Calculated properties

Q: What does DFT-PBEsol give for the Ag solute atom at the (111) surface of Al (aluminum) (No. 225) (unreconstructed, with the B step (close-packed, with a triangular microfacet), on the vicinal (332) surface with terraces 13.1 Å wide, one Ag per 8.5 Å of step, with Ag in place of a top-layer Al atom in the terrace's middle) (remark: converged only to about 0.04 eV)?
A: The WF shift vs. the pristine surface is 0.01 eV.

Q: What does hybrid DFT (HSE06) give for an Au_{Ga} center in monoclinic gallium oxide (on the Ga site with 6 O neighbours at a mean 2.00 Å, net spin 0 μB at charge 0 and 1 μB at charge -1) (remark: such energies were too low in their lab check)?
A: The vertical absorption energy for exciting an electron from the defect at charge -1 to the conduction band is 2.32 eV.

Q: What does r2SCAN on HSE06 geometries give for the Al_{Si}-Al_{Si} complex in 4H-silicon carbide (No. 186) (4H polytype, charge 0, spin 1, on the quasi-cubic site of Si and the quasi-cubic site of Si, about Cs symmetry, nucleus: Si with 4 C at 1.86 to 1.89 Å, 3.57 Å from the atom with the most spin, mean of 2 alike) (remark: the ground state is unsure; probably depends on the cell's size; the isotropic part lacks core polarization)?
A: The isotropic hyperfine interaction with the ²⁹Si nucleus is 7.45 MHz and the anisotropic ²⁹Si hyperfine constant b (A∥ = a + 2b) is -0.28 MHz.

Task: estimate the rev-vdW-DF2 result for SiH₂I₂(ads) → SiHI₂(ads) + H(ads) on TiSi₂(111) (C54 phase, Si termination, Br precoverage 8.8 nm⁻²) (1.36 nm² cell) (remark: this method missed its lab check on clean surfaces' barriers; the layer has a lower arrangement that the search missed; the barrier may be too high, as the path starts above the reactants' lowest state; the surface itself rearranges; counts from the reactant's rearranged layer; the top may be too high, as its layer is in a higher form than the reactant's; the search may have missed a lower arrangement of the layer; may include a further rebuilding of the surface; the layer is metastable).
Answer: transition-state energy referenced to the vapour-phase reactant 1.63 eV

Q: What does RPBE//r2SCAN+rVV10 give for the reaction Mg* + 2 Cl* + 2 Htfac(g) → Mg vacancy + Mg(tfac)2(g) + 2 HCl(g) (tfac = trifluoroacetylacetonate) at a top Mg atom (originally bonded to 5 Cl) on MgCl2(10-14) (1.56 nm² cell) (remark: r2SCAN+rVV10 missed its lab check on which materials etch)?
A: The net reaction energy per atom removed is 1.03 eV.

Task: estimate the HSE06//r2SCAN+rVV10 result for Si₀.₅Ge₀.₅(100) p(2×2) buckled-dimer surface with 9.8 H atoms nm⁻² adsorbed on the initially clean surface (1.23 nm² cell) (remark: a rebuilt layer, which a real surface needn't reach; one random arrangement of the alloy; r2SCAN+rVV10 missed its lab check on level shifts).
Answer: E_HOMO of the slab's top half (vs. vacuum level) -5.27 eV and CBM of the slab's upper half vs. vacuum -3.35 eV

Q: What does DD-PBE0 on HSE06 geometries give for a Cu_{Hf} center in zircon-type hafnium silicate (charge -2, spin 1/2, about C2v symmetry, nucleus: O with 1 Si at 1.63 Å and 2 Hf at 2.10 to 2.31 Å, 4.52 Å from the atom with the most spin, mean of 2 alike)?
A: The isotropic hyperfine interaction with the oxygen-17 nucleus is -1.68 MHz, the anisotropic ¹⁷O hyperfine coupling constant b (A∥ = a + 2b) is -0.56 MHz, the ¹⁷O quadrupolar coupling constant CQ is -2.99 MHz and the spin density integrated over the atom's Voronoi cell is 0.003 electrons.

Task: estimate the PBEsol ΔSCF on r2SCAN+rVV10 geometries result for a Zr atom (in Cl3Zr; bonded to 3 Cl, and to 3 O of the surface) of reacted ZrCl4 (split into Cl3Zr (on In and O) and Cl (on In)) on adsorbate-free In₂O₃(111) in the bixbyite structure (coverage 0.56 per nm²) (remark: its lab check passed, but had no case like this; its calibration, in a metal, may not carry over; other products may be lower; less sure for a transition metal in a compound).
Answer: Zr 3d5/2 binding energy (referenced to the vacuum level of the adsorbate-free surface, calibrated to one measured line) 187.02 eV